- dihafnium sulfide (0001) [P6₃/mmc]/boron nitride (0001) [P6₃/mmc] interface: r2SCAN+rVV10 with HSE06 band edges (remark: this method failed a lab check: a barrier's change between two metals on one substrate) n-type Schottky barrier height 2.05 eV, p-type Schottky barrier height 3.47 eV
- rhodium germanide/Ga₂AsSb (110) contact: r2SCAN with HSE06 band edges (remark: this method failed a lab check: a barrier's change between two contacts on one III–V crystal; this method failed a lab check: a barrier's change between two nitrides or other such compounds on Si or Ge) n-type Schottky barrier height 0.115 eV, p-type Schottky barrier height 0.297 eV
- NdMg₂ (111) [Fd3̄m]/magnesium sulfide (100) [Fm3̄m] interface: r2SCAN+rVV10 with HSE06 band edges (remark: this method failed a lab check: a barrier's change between two metals on one substrate; 4f levels left out) n-type Schottky barrier height 0.887 eV, p-type Schottky barrier height 2.95 eV
- titanium carbide (100) [Fm3̄m]/aluminum nitride (101̄0) [P6₃mc] interface: r2SCAN+rVV10 with HSE06 band edges (remark: this method failed a lab check: a barrier's change between two metals on one substrate) n-type Schottky barrier height 2.70 eV, p-type Schottky barrier height 2.94 eV
- PdCoO₂ (0001) [R3̄m]/cadmium oxide (100) [Fm3̄m] interface: r2SCAN+rVV10 with HSE06 band edges (remark: this method failed a lab check: a barrier's change between two metals on one substrate) n-type Schottky barrier height -1.09 eV, p-type Schottky barrier height 1.97 eV
- Cmcm YGe3(001) on F-43m BAs(111)A, fit 2: r2SCAN+rVV10 with HSE06 band edges (remark: this method failed a lab check: a barrier's change between two metals on one substrate) n-type Schottky barrier height 1.28 eV, p-type Schottky barrier height 0.474 eV
- palladium silicide/gallium arsenide (110) contact: r2SCAN with HSE06 band edges (remark: this method failed a lab check: a barrier's change between two contacts on one III–V crystal; this method failed a lab check: a barrier's change between two nitrides or other such compounds on Si or Ge) n-type Schottky barrier height 0.725 eV, p-type Schottky barrier height 0.501 eV
- NbAu₂ (101̄1) [P6/mmm]/aluminum nitride (101̄0) [P6₃mc] interface: r2SCAN+rVV10 with HSE06 band edges (remark: this method failed a lab check: a barrier's change between two metals on one substrate) n-type Schottky barrier height 2.91 eV, p-type Schottky barrier height 2.74 eV
- titanium ditelluride (0001) [P3̄m1]/gallium nitride (0001)A [P6₃mc] interface: r2SCAN+rVV10 with HSE06 band edges (remark: this method failed a lab check: a barrier's change between two metals on one substrate) n-type Schottky barrier height 0.319 eV, p-type Schottky barrier height 2.88 eV
- titanium (0001) [P6₃/mmc]/alumina (011̄2) [R3̄c] interface: r2SCAN+rVV10 with HSE06 band edges (remark: this method failed a lab check: a barrier's change between two metals on one substrate) n-type Schottky barrier height 2.73 eV, p-type Schottky barrier height 5.46 eV
- tantalum nitride (101̄0) [P6̄m2]/titanium dioxide (100) [P4₂/mnm] interface: r2SCAN+rVV10 with HSE06 band edges (remark: this method failed a lab check: a barrier's change between two metals on one substrate) n-type Schottky barrier height 1.05 eV, p-type Schottky barrier height 2.32 eV
- nickel (001)/zirconium silicate (100): r2SCAN+rVV10 with HSE06 band edges n-type Schottky barrier height 2.15 eV